First-principles data

diamond cubic Si (Fd-3m), Se on Si's site next to Te on Si's site, net spin 1 μB at charge +1 and 0 μB at charge 0 | HISS (remark: depends on the cell's size) | mass-weighted displacement ΔQ between the charge states (+1/0) 0.61 amu^½ Å | largest displacement of an atom between the charge states (+1/0) 0.04 Å
m-HfO<sub>2</sub>, interstitial hydrogen adjacent to sulfur at the oxygen position, oxygen site having 3 hafnium neighbours, mean distance 2.08 Å, excess of spin-up over spin-down worth 0 μB at charge +3 and 1 μB at charge +2 | DD-r²SCAN (remark: it has rearranged away from the named sites; one charge is never the lowest (negative U)) | mass-weighted displacement ΔQ between the charge states (+3/+2) 3.93 amu^½ Å | largest displacement of an atom between the charge states (+3/+2) 0.46 Å